| Formula | Symmetry | System | Functional | Remark | Result |
|---|---|---|---|---|---|
| ZnO (P63mc) with Al on 2.08% of the Zn sites (8.8×10²⁰ cm⁻³) | - | periodic array of neutral dopants, at the undoped r2SCAN lattice, no spin-orbit coupling | TASK on r2SCAN geometries | not checked against measurements | impurity scattering potential for electrons (rms matrix element times cell volume) at q = 0.60 Å⁻¹ and 1.05 eV from the conduction band edge 11 eV Å³ |
| monoclinic Al₇GaN₈ | #8 | N-site Cl, an ordered alloy, on the 4b site with 3 Al + 1 Ga neighbours at a mean 1.90 Å, with the pure elements as reservoirs | HSE06 hybrid DFT | not checked against measurements | energy of formation for net charge +1 with the electron chemical potential at the VBM 2.43 eV |
| gaseous SiCl3(NEtMe) | - | name: trichloro(ethylmethylamino)silane | ωB97X-D3(BJ) | - | maximum Cl-Si-N angle 113 ° |
| amorphous Si₂N₂O surface with 1.7 NH₂/nm², 3.4 OH/nm² and 3.4 NH/nm² | - | etch step (*NH)(*O)SiF2 + HF(g) + HF(g) → (*O)SiF3···*NH2 + HF(g) (HF adding across the Si-N back bond, with a second HF as the proton's relay; once the site has reacted with 1 HF), at the Si that starts bonded to F at 1.58, F at 1.60, O at 1.62 and N at 1.68 Å, 1.18 nm² cell | HSE06-D3(BJ)//r2SCAN+rVV10 | its edge-sharing tetrahedra may be unusually reactive; one patch of a glass that a learned potential made; one site of one small amorphous model; the surface is metastable, as it has a lower form | calculated band gap Eg of the thin slab after reaction (surface states included, any gas-phase product removed) 5.24 eV; highest occupied energy level of the slab relative to vacuum after the reaction step and removal of any gaseous product -6.66 eV; vacuum-referenced energy of the slab's lowest unoccupied state after reaction and desorption of any volatile product -1.43 eV |
| H₂_ads + I_ads -> HI_ads + H_ads on Al₃Sc(111) (mixed Al/Sc-terminated) | - | - | rev-vdW-DF2 | not checked against measurements | ΔEr (each adsorbed species calculated separately) 1.25 eV |
| polar Pca2_1 HfO₂(001) slab between the (111) faces of two palladium electrodes shorted together | - | 8 cation planes thick, fcc Pd strained to fit the film, abrupt single-domain model, polarization counted from cubic fluorite | r2SCAN+rVV10 | not checked against measurements; the electrode is strained by up to 5.3%; an electrode reconstructed | internal electric field along the film normal (positive along the polarization) 2.4 MV/cm |
| 4H-silicon carbide | - | Si-on-C antisite defect, 4H polytype, charge 0, on the C site with 4 Si at 1.89 Å, atom: C with 4 Si at 1.89 to 1.90 Å, 5.0 Å from the defect | PBEsol ΔSCF on r2SCAN geometries | such values missed their lab check | ΔEB(C 1s) relative to the same site in the perfect lattice 0.07 eV; C 1s binding energy minus its site-averaged value in the defect-free lattice 0.10 eV |
| gas-phase reaction InMe(OMe)2 → InMe(OMe) + OMe | - | - | PBE0-D3(BJ) | - | r(In-O), leaving ligand, reactant geometry 1.989 Å; total Wiberg-Mayer bond index to the leaving ligand 0.75; compliance-based force constant of the bond that breaks 277 N/m; q_Bader(LG), reactant (LG = leaving group) -0.66 e; bond snapping energy (electronic, unrelaxed fragments) 306 kJ/mol |
| the reaction Al(CH3CH(CH2)CH3)2Cl* → Al(CH3CH(CH2)CH3)2* + Cl* on Al-terminated γ-TiAl(110) | - | - | harmonic transition-state theory on r2SCAN+rVV10//rev-vdW-DF2 | the same calculation in rev-vdW-DF2 missed its lab check on barriers; the slab's lower magnetic state isn't used | log10(kf/s⁻¹) at 200 °C 10.3; log10(kf/s⁻¹) at 300 °C 10.8; log10(kf/s⁻¹) at 400 °C 11.1; log10 of the reverse rate coefficient in s⁻¹ per surface site at 300 °C, for unit coverages of the reacting species 11.9; log10 of the reactive sticking probability at 300 °C 0.0 |
| Ni(CO)4 adsorbed on Ni-terminated δ-Ni2Si(100) (axes b < a < c) | - | - | detailed balance with unit sticking on RPBE//rev-vdW-DF2 | the same calculation in rev-vdW-DF2 missed its lab check on binding energies; some starts fell apart, so it may be short-lived | log10 of the desorption rate constant in s⁻¹ at 200 °C 7.1; log10 of the desorption rate constant in s⁻¹ at 300 °C 8.7; log10 of the desorption rate constant in s⁻¹ at 400 °C 9.9 |
| amorphous InGaZnO₄ with a low mass density of 5.53 g cm⁻³ | - | In atom (bonded to 5 O; 3.75 Å from the defect) at an O vacancy (charge 0; the missing O was bonded to 1 In and 2 Ga; nearest metals Ga at 1.5 Å, In at 1.7 Å, Ga at 2.5 Å, Zn at 3.3 Å and In at 3.4 Å) | HSE06 on r2SCAN geometries | such values missed their lab check, which had only other elements; a learned potential made the glass | ¹¹⁵In nuclear quadrupole coupling constant (C_Q) -210 MHz |
| gaseous Nb(OEt)2⁻ | - | anion of: diethoxoniobium | ωB97M-V//ωB97X-D3(BJ) | - | ground state multiplicity M 3 |
| Mo growth on Mo(110) by thermal ALD, half-cycle A: MoO₂I₂, half-cycle B: Zn(C₂H₅)₂ | - | doses: 10 Pa for 2 s then 100 Pa for 10 s, with 5 s purges | a mean-field microkinetic model on r2SCAN+rVV10//rev-vdW-DF2 (worse than guessing on published processes) | this model missed its lab check; saturation is unsure, as dense layers rebuild the surface; no growth of Mo, with solid C favoured; that may be false, as this functional puts deposition too far uphill | net Mo deposition per ALD cycle at 300 °C 0.00 atoms/nm² |
| amorphous HfO₂ surface with OH at an areal density of 6.7 nm⁻² | - | N atom (bonded to 2 C and Si, and to Hf of the surface) of intact adsorbed SiMe2(NMe2)2, coverage 0.84 per nm² | r2SCAN on r2SCAN+rVV10 geometries | one small patch, and a learned potential made the glass | Bader effective charge of nitrogen in the ground state -1.47 e; Bader atomic charge q(N) in the core-hole final state, hole charge counted -1.31 e; screening electrons gained by the adsorbate with the core hole (Bader count, which overstates charge transfer) 0.14 |
| 3-layer stack of GaS in AbbA BaaB AbbA stacking | - | sites lettered from the bottom, anions in capitals | rev-vdW-DF2 | not checked against measurements | out-of-plane distance between the interfacial atomic planes of layers 1 and 2 from the bottom 3.147 Å; out-of-plane distance between the interfacial atomic planes of layers 2 and 3 from the bottom 3.147 Å |
| a-SiCN:H (39 at.% H, Si₃₆N₂₂C₂₈H₅₄) | - | reaction Si-N + CH3OH → Si-OCH3 + H-N of one molecule with one Si-N bond, at one 1.77 Å bond picked for a low transition state, with the attacked Si bonded to 2 N and 2 C, and the leaving N to 1 H and 2 Si at angles of 116° and 118° to the bond | r2SCAN on r2SCAN+rVV10 geometries | not checked against measurements; the glass is a bond-switching model | energy of the molecular precursor state relative to the gas-phase molecule plus the empty glass -0.26 eV |
| acid dissociation [MoO(O₂)₂(H₂O)₂] ⇌ [MoO(O₂)₂(OH)]⁻ + H₂O + H⁺ in aqueous solution | - | ligand, in any protonation state: peroxide | ωB97M-V/C-PCM//B3LYP-D4 with no outer waters and a literature proton hydration energy | the same calculation in ωB97M-V/SMD missed its lab check | acid dissociation constant (pKa) at 25 °C -4.7 |
| zinc-blende aluminum arsenide | - | interstitial Si atom, charge +2, no free-carrier scattering, 1e20 defects/cm³, 300 K, relaxation-time approximation | PBEsol (partly with r2SCAN force constants) + T-matrix and Boltzmann transport | the same calculation in r2SCAN missed its lab check on dopants that give free carriers; the defect's scattering is probably a little low | frequency below which phonons contribute 50% of κL 1.3 THz; phonon mean free path (MFP) at which cumulative κ reaches 50% of the total 380 nm |
| amorphous 2:1:1 indium-gallium-zinc oxide | - | O atom (bonded to 1 In, 1 Ga and 2 Zn; 3.45 Å from the defect) at an O vacancy holding one H (charge +1; as H on metal; the missing O was bonded to 3 In and 1 Zn; nearest metals In at 1.9 Å, In at 2.5 Å, Zn at 2.6 Å, In at 2.7 Å and In at 3.3 Å) | r2SCAN meta-GGA | not checked against measurements; a learned potential made the glass; includes a lasting rearrangement of the glass; without the cell's charged background, about 0.2 eV higher per unit of positive charge; with the core hole its sign may differ | initial-state O 1s binding energy relative to the average for oxygen in the defect-free film -0.19 eV; initial-state ΔBE(O 1s) vs. the same atom without the defect -0.09 eV |
| NH₂/NH₃-terminated AlN(0001) (3:1, one adsorbate on each top Al atom) | - | Hf atom (bonded to 4 Cl, and to 3 N of the surface) of intact adsorbed HfCl4, coverage 1.00 per nm² | HSE06 ΔSCF on r2SCAN+rVV10 geometries | its lab check passed, but had no case like this; the slab has an unscreened polarization field; the slab's own field lowers the top's lines by roughly 0.55 eV against the substrate's; its calibration, in a metal, may not carry over; less sure for a transition metal in a compound | Hf 4f7/2 core ionization energy (relative to the vacuum level of the surface with no adsorbate, calibrated using one experimental peak) 20.37 eV |
| aqueous conversion of [ZnCl2(OH)(H2O)]⁻ (tetrahedral, singlet) to [ZnCl2(OH)]⁻ (trigonal planar, singlet) | - | balanced by liquid water | r2SCAN-D4/SMD//B3LYP-D4 with no outer waters | not checked against measurements | standard-state Gibbs free energy change (25 °C) 16.8 kJ/mol |
| a-SiO₂ | - | reaction Si-O + NH3 → Si-NH2 + H-O of one molecule with one Si-O bond, at one 1.63 Å bond picked for a low transition state, with the attacked Si bonded to 4 O, and the leaving O to 2 Si at an angle of 143° to the bond | r2SCAN on r2SCAN+rVV10 geometries | barely checked against measurements; a learned potential made the glass; other bonds change too; probably about 0.2 eV too low, to judge by coupled cluster on molecules; includes the molecule's move from another atom, where it may react more easily | E_act with respect to the molecule's most favorable state next to the bond 0.99 eV |
| intact Al–O bond near the amorphous Al₂O₃/amorphous In₃GaZn₂O₈ interface | - | 2.8 Å into the amorphous Al2O3 from interface 2, total charge 0, reaction: Al-O + H2O → Al-OH + H-O | r2SCAN + harmonic transition-state theory | one path at one site in one model; the bonds that change differ from those named; may include a change elsewhere in the stack; only H's modes are counted, with one too many at the saddle; no tunnelling; not checked against measurements | H/D KIE for the forward step at 125 °C 2.1; H/D KIE for the forward step at 400 °C 1.4 |
| adatom of H on the Se face on free-standing monolayer MoSSe (Janus 2H) | - | - | HSE06 hybrid DFT | the same atoms are lower as another defect; such sites, shapes and spins missed their lab check | H height above the top atomic layer in charge state 0 1.16 Å; net atomic charge of H from Bader analysis, charge state 0 -0.07 e; spin magnetic moment per supercell, charge state -1 0.0 Bohr magnetons; d_min(H–Se) in charge state -1 1.59 Å; H height above the top atomic layer in charge state -1 1.17 Å; net atomic charge of H from Bader analysis, charge state -1 -0.17 e |
| an isolated pair of neutral In and Sb atoms | - | lowest electronic state found | scalar-relativistic r2SCAN | - | HOMO level at 0.8 Å separation -2.16 eV; HOMO level at 0.9 Å separation -2.13 eV; HOMO level at 1 Å separation -5.04 eV; HOMO level at 1.1 Å separation -6.66 eV; HOMO level at 1.2 Å separation -7.03 eV; HOMO level at 1.3 Å separation -6.67 eV |
| diamond cubic silicon | - | substitutional Ti impurity, charge -1, spin 1/2, about D2d symmetry, nucleus: Si with 4 Si at 2.36 Å, 6.66 Å from the atom with the most spin, mean of 8 alike | DD-PBE0 on HSE06 geometries | sensitive to the k-mesh; rough, as it's sensitive to the k-mesh; the isotropic part lacks core polarization | A_iso(²⁹Si) -4.48 MHz; ²⁹Si anisotropic HFCC A_aniso (A∥ = A_iso + 2A_aniso) -0.06 MHz |
| dissociative electron ionisation of isolated GaCl₂(OCH₂CF₃) to GaCl(OCH₂CF₃)⁺ + Cl + 2e⁻ (cation rearranged) | - | - | B2GP-PLYP-D3(BJ)//ωB97X-D3(BJ) | not checked against measurements | 0 K thermochemical limit for the reaction 11.75 eV |
| wurtzite Zn0.67Mg0.33O with Be on 8.33% of the cation sites | - | stress-free, one quasi-random Zn28Mg16Be4O48 cell | DFT (PBEsol) | not checked against measurements | kt² 11.2 % |
| the aqueous cleavage of the Hf-O bond of Hf(OH)2F-OHf(OH)3 (a cluster model of HfO2) by H2O2 (keeping its O-O bond) | - | 3 further explicit waters, etchant at 1 mol/L, a path on which the metal first binds the new group | ωB97M-V/SMD//B3LYP-D4 | this method missed its lab check; includes the metal's uptake of water; the metal may hold too few waters; forms with a further bridge, which can be much lower, were left out | electronic energy of the fourth transition state relative to the separated reactants (Hf-O forms and H transfer) -130.4 kJ/mol; electronic energy of the fourth intermediate relative to the separated reactants (with the bond whole and a new group other than water on the metal) -134.7 kJ/mol; electronic energy of the 5th TS (Hf-O bond breaks) minus the sum of the electronic energies of the isolated reactants -124.5 kJ/mol; product complex (PC) electronic energy relative to infinitely separated reactants -135.1 kJ/mol |
| CuAu-I ordered As₂GaIn | #115 | As-on-In antisite defect, an ordered alloy, in its lowest form at each charge | HSE06 hybrid DFT | not checked against measurements | variation in defect formation energy with Fermi level at the top of the valence band, charge state +1, isotropic volume change of -1.5% -10 meV; variation in defect formation energy with Fermi level at the top of the valence band, charge state +1, isotropic volume change of +1.5% 8 meV; formation enthalpy change of the defect in charge state +1 with -2% equibiaxial strain in the (001) plane, Fermi energy at the valence-band edge 53 meV; formation enthalpy change of the defect in charge state +1 with +2% equibiaxial strain in the (001) plane, Fermi energy at the valence-band edge -23 meV; change in defect formation energy at -1% strain under uniaxial stress along [100] of the tetragonal cell for charge state +1, Fermi level at the VBM 50 meV; change in defect formation energy at +1% strain under uniaxial stress along [100] of the tetragonal cell for charge state +1, Fermi level at the VBM 19 meV |
| gaseous SiFCl2Br | - | name: bromodichlorofluorosilane | PBE0-D3(BJ)//ωB97X-D3(BJ) | not checked against measurements | adiabatic electron affinity 0.92 eV; vertical detachment energy (VDE) of the anion 2.89 eV |
| aqueous-phase H₃O⁺-promoted hydrolysis of the Si–O linkage in SiF₃-OH | - | 3 further explicit waters, etchant at 1 mol/L, associative path | r2SCAN-D4/SMD//B3LYP-D4 | this method missed its lab check; probably too high, as the hydronium must stay beside the bond | G(product complex) − G(separated reactants) at 25 °C 27.9 kJ/mol |